{"compound": "trigonal SSe5SnTi2", "space_group": "P3m1, trigonal", "method": "GAM", "density of states within about 0.2 eV of the Fermi level [states/eV per atom]": 0.264}
{"compound": "orthorhombic Mo2NbTa2W", "space_group": "Cmmm, orthorhombic", "method": "LDA+SOC", "density of states within about 0.2 eV of the Fermi level [states/eV per atom]": 0.608}
{"compound": "rhombohedral AsGa3Se3Te3", "space_group": "R3m, rhombohedral", "method": "optB86b-vdW", "density of states within about 0.2 eV of the Fermi level [states/eV per atom]": 0.259}
{"compound": "Cu4MnSe4", "space_group": "I-42m", "method": "HSE06 hybrid DFT", "density of states within about 0.2 eV of the Fermi level [states/eV per atom]": 0.328, "spin polarisation near the Fermi level [%]": 72.07, "largest spin moment on one atom [μB]": 4.165}
{"compound": "tetragonal NiRu2", "space_group": "I4/mmm, tetragonal", "method": "DFT-LDA", "density of states within about 0.2 eV of the Fermi level [states/eV per atom]": 1.216, "mean Fermi velocity [10⁵ m/s]": 3.734}
{"compound": "BaCa", "space_group": "Cmmm", "method": "DFT-LDA", "density of states within about 0.2 eV of the Fermi level [states/eV per atom]": 1.178, "mean Fermi velocity [10⁵ m/s]": 3.311}
{"compound": "trigonal C3Mo3Ti2W", "space_group": "P3m1, trigonal", "method": "r2SCAN meta-GGA", "density of states within about 0.2 eV of the Fermi level [states/eV per atom]": 0.469}
{"compound": "orthorhombic CuInMgRh", "space_group": "Pmmm, orthorhombic", "method": "optB86b-vdW", "density of states within about 0.2 eV of the Fermi level [states/eV per atom]": 0.467, "mean Fermi velocity [10⁵ m/s]": 5.825}
{"compound": "tetragonal Si2VZr2", "space_group": "P4/mbm, tetragonal", "method": "r2SCAN meta-GGA", "density of states within about 0.2 eV of the Fermi level [states/eV per atom]": 0.516}
{"compound": "tetragonal Ag5Y", "space_group": "P4/mmm, tetragonal", "system": "at the lattice parameters of Mg5Y", "method": "DFT (PBEsol)", "density of states within about 0.2 eV of the Fermi level [states/eV per atom]": 0.554, "Drude plasma energy (mean over directions) [eV]": 4.869, "Drude plasma energy (in the basal plane) [eV]": 4.748, "Drude plasma energy (along c) [eV]": 5.100, "resistivity times mean free path, ρλ (mean over directions) [10⁻¹⁶ Ω m²]": 14.64, "resistivity times mean free path, ρλ (in the basal plane) [10⁻¹⁶ Ω m²]": 14.97}
{"compound": "orthorhombic B4Zr3", "space_group": "Immm, orthorhombic", "method": "r2SCAN meta-GGA", "density of states within about 0.2 eV of the Fermi level [states/eV per atom]": 0.438}
{"compound": "PtPdNi2Si2", "space_group": "P3m1", "method": "DFT-LDA", "density of states within about 0.2 eV of the Fermi level [states/eV per atom]": 0.374}
{"compound": "monoclinic HfSe2Te2Zr", "space_group": "C2/m, monoclinic", "system": "-2.4% isotropic strain within the (100) plane", "method": "HSE06+D3(BJ)", "density of states within about 0.2 eV of the Fermi level [states/eV per atom]": 0.129, "energy relative to the unstrained cell [meV/atom]": 11.04, "mean in-plane stress, positive in tension [GPa]": -2.745}
{"compound": "orthorhombic AgMo", "space_group": "Amm2, orthorhombic", "method": "vdW-DF-C09", "density of states within about 0.2 eV of the Fermi level [states/eV per atom]": 0.660}
{"compound": "tetragonal La2RuSrY", "space_group": "P4/mmm, tetragonal", "method": "r2SCAN meta-GGA", "density of states within about 0.2 eV of the Fermi level [states/eV per atom]": 0.939, "Drude plasma energy (mean over directions) [eV]": 2.852, "Drude plasma energy (in the basal plane) [eV]": 3.007, "Drude plasma energy (along c) [eV]": 2.512, "resistivity times mean free path, ρλ (mean over directions) [10⁻¹⁶ Ω m²]": 22.65, "resistivity times mean free path, ρλ (in the basal plane) [10⁻¹⁶ Ω m²]": 20.96}
{"compound": "NbTiGe2", "space_group": "P2/m", "method": "r2SCAN meta-GGA", "density of states within about 0.2 eV of the Fermi level [states/eV per atom]": 0.491, "mean Fermi velocity [10⁵ m/s]": 4.706, "Drude plasma energy (mean over directions) [eV]": 4.880, "resistivity times mean free path, ρλ (mean over directions) [10⁻¹⁶ Ω m²]": 12.76}
{"compound": "orthorhombic GaLu2Ni2", "space_group": "Immm, orthorhombic", "method": "HSE06 hybrid DFT", "density of states within about 0.2 eV of the Fermi level [states/eV per atom]": 0.394}
{"compound": "tetragonal InOScYb2", "space_group": "P4/mmm, tetragonal", "method": "r2SCAN+rVV10", "density of states within about 0.2 eV of the Fermi level [states/eV per atom]": 3.644}
{"compound": "cubic InIr2Ta", "space_group": "Fm-3m, cubic", "method": "HSE06 hybrid DFT", "density of states within about 0.2 eV of the Fermi level [states/eV per atom]": 0.857, "mean Fermi velocity [10⁵ m/s]": 3.277}
{"compound": "Hf2TiRh", "space_group": "P4/mmm", "method": "r2SCAN meta-GGA", "density of states within about 0.2 eV of the Fermi level [states/eV per atom]": 1.148}
{"compound": "rhombohedral Ag2BaRh", "space_group": "R-3m, rhombohedral", "method": "HSE06 hybrid DFT", "density of states within about 0.2 eV of the Fermi level [states/eV per atom]": 0.385, "mean Fermi velocity [10⁵ m/s]": 6.627}
{"compound": "GeSi6C", "space_group": "P3m1", "system": "+0.5% biaxial strain in the (0001) plane", "method": "r2SCAN meta-GGA", "density of states within about 0.2 eV of the Fermi level [states/eV per atom]": 0.062, "energy relative to the unstrained cell [meV/atom]": 0.624, "mean in-plane stress, positive in tension [GPa]": 1.132}
{"compound": "rhombohedral tantalum(IV) selenide", "space_group": "R-3m, rhombohedral", "system": "-2.25% axial strain along [11-20] at fixed cross-section", "method": "rSCAN", "density of states within about 0.2 eV of the Fermi level [states/eV per atom]": 0.504, "mean Fermi velocity [10⁵ m/s]": 5.319}
{"compound": "Au2Ge2BiSb", "space_group": "Pm", "method": "r2SCAN+SOC", "density of states within about 0.2 eV of the Fermi level [states/eV per atom]": 0.431}